* Zn5Ni8Ti3 [Pm-3m]: GGA-PBEsol total magnetic moment per atom 0.00 Bohr magnetons per atom
* PdTiO2 [Pm]: r²SCAN+U+rVV10 (remark: the magnetic order is undecided) total magnetic moment per atom 0.08 Bohr magnetons per atom
* Tl2Sb2Te [R-3m]: r²SCAN+rVV10 total magnetic moment per atom 0.00 Bohr magnetons per atom
* RuTiO4 [I41/a]: r²SCAN total magnetic moment per atom 0.00 Bohr magnetons per atom
* Ir5Ta2Si [P-62m]: GGA-PBEsol total magnetic moment per atom 0.00 Bohr magnetons per atom
* MnFe3O10P2 [P21/c]: r²SCAN+U total magnetic moment per atom 0.00 Bohr magnetons per atom
* ZrGa2O5 [P2/c]: r²SCAN total magnetic moment per atom 0.00 Bohr magnetons per atom
* Ga2SrAs2O7 [R32]: r²SCAN total magnetic moment per atom 0.00 Bohr magnetons per atom
* SnZrS4 [C2/m]: r²SCAN+rVV10 total magnetic moment per atom 0.00 Bohr magnetons per atom
* SiN2O7 [P-1]: r²SCAN+rVV10 (remark: the magnetic order is undecided) total magnetic moment per atom 0.10 Bohr magnetons per atom
* Sn2O4Se [P21/c]: r²SCAN+rVV10 total magnetic moment per atom 0.00 Bohr magnetons per atom
* MoGd2O5 [C2/m]: r²SCAN (remark: the magnetic order is undecided) total magnetic moment per atom 0.81 Bohr magnetons per atom